crystal	symmetry	system	theory	remark	result
ordered SnTe<sub>0.75</sub>S<sub>0.25</sub>	No. 221	-	PET-OMat-S (machine-learned potential)	-	energy of formation -0.27 eV/atom
AuCuFe<sub>2</sub>Bi<sub>2</sub>	No. 115	-	PBEsol	doubtful: it includes the strain energy of another functional's geometry	energy of formation 0.38 eV/atom
Ga3Sn	Cm	(010) surface, 7.8 Å film	PBE	-	work function 4.25 eV
Al<sub>4</sub>TeSe<sub>2</sub>S	No. 156	neutral V<sub>Se</sub> defect (site 1 of 2), simulation box of 32 atoms	HSE06	-	calculated widest gap near the Fermi level 0.721 eV; calculated gap between filled and empty levels 0.721 eV
Zn3As2P4	P-43m	-	PET-MAD-S 1.6 (machine-learned potential)	-	volume 19.9 Å³/atom
GaAl<sub>2</sub>P<sub>3</sub>	No. 156	-	PBEsol	-	energy of formation -0.52 eV/atom
InS	P63/mmc	sheet, 1 layer	PBE+D3(BJ)	-	mean distance to the nearest neighbour 2.537 Å; height between the outermost atoms 5.190 Å; lattice constant a 3.875 Å
(111) Al<sub>3</sub>Ni surface	No. 221	11.1-Å-thick slab	PBE	-	mean distance to the nearest neighbour 2.608 Å; distance between the film's outermost nuclei 8.963 Å; shortest distance between two atoms 2.527 Å
Pb<sub>4</sub>SnSe<sub>3</sub>Te<sub>2</sub>	No. 8	-	PBE	-	lattice constant a 7.740 Å; lattice constant b 4.475 Å; lattice constant c 18.47 Å
ordered Sr<sub>0.625</sub>Ca<sub>0.375</sub>	No. 139	Ba<sub>Ca</sub> defect (next to 2 Ca and 10 Sr), 1 out of 12	PBEsol	-	density of states within about 0.4 eV of the Fermi level 1.130 states/eV per atom
(10-10) TaMoN<sub>2</sub> surface	No. 164	5.0-Å-thick slab	PBEsol	-	calculated band gap 0.00 eV
(110) Mn<sub>2</sub>CoAu surface	No. 123	8.4-Å-thick slab	PBEsol	not the ground state	work function 4.68 eV
(110) HfNbCN surface	No. 123	4.5-Å-thick slab	PBE	-	density of states within about 0.2 eV of the Fermi level 0.453 states/eV per atom
GeSi3	Pmc21	(010) surface, 13.4 Å film, hydrogen-capped	PBEsol	-	electron affinity 3.78 eV
ordered Ge<sub>0.5</sub>Si<sub>0.5</sub>O<sub>2</sub>	No. 113	neutral Si<sub>Ge</sub> defect, simulation box of 24 atoms	PBEsol	-	mean outward shift of the defect site's first shell of neighbours -0.065 Å; largest shift of a host atom 0.082 Å
In2AlGaO6	Cm	-	PBEsol	-	calculated band gap 2.01 eV